Simulation summary

NbWB (100) (#63), 4.9 Å thin film
functional: PBEsol
E_vac − EF: 4.18 eV

Mg6Pd2Cu (11-20) (#164), 6.9 Å thin film
functional: PBEsol
E_vac − EF: 3.90 eV

Ni6SnSe2 (I4mm), (100) surface, 5.5 Å film
functional: HSE06
E_vac − EF: 4.68 eV

Li2CuSn2, (001)-cut slab, thickness ≈ 10 Å, Ag substituted for the outermost Li
functional: r²SCAN
E_vac − EF: 4.53 eV

Mg2Rh (110) (#139), 11.2 Å thin film
functional: rVV10
E_vac − EF: 4.22 eV

Y7Pd2S2, (010)-cut slab, slab thickness of about 15 Å, indexed in the ordered cell, Y atoms nearest the surface replaced with Bi
functional: r²SCAN
E_vac − EF: 4.42 eV

HfGe2, (100) film, about 8 Å thick, with Si for the outermost Ge
functional: optB88-vdW
E_vac − EF: 4.73 eV

O3-LiMoO2 (10-10), 4.0 Å thin film
functional: HSE06
E_vac − EF: 3.84 eV

purple gold, (311)-cut slab, ca. 13 Å thick
functional: HSE06
E_vac − EF: 4.65 eV

TaRh (100) (#51), 20.4 Å thin film
functional: HSE06
E_vac − EF: 4.47 eV

RuPS (P21/c), (001) surface, 8.1 Å film
functional: PBEsol
E_vac − EF: 4.98 eV

Pd6Au5In (001) (#71), 18.7 Å thin film
functional: HSE06
E_vac − EF: 5.15 eV

MgZrZn2, (110)-cut slab, thickness ≈ 12 Å, Hf substituted for the outermost Mg
functional: LDA
E_vac − EF: 3.85 eV

TaOsSb, (110) film, about 13 Å thick (on the ordered crystal's own axes), with P for the outermost Sb
functional: r²SCAN
E_vac − EF: 4.15 eV

MgTiAuAg (110) (#216), 6.8 Å thin film
functional: PBEsol
E_vac − EF: 4.11 eV

Zr2Ni2In (Cmmm), (110) surface, 11.3 Å film
functional: PBEsol
E_vac − EF: 3.71 eV